Calculated properties

Task: estimate the PBEsol result for CHf3N3Ti (I4mm).
Answer: formation energy from the elements -1.68 eV atom⁻¹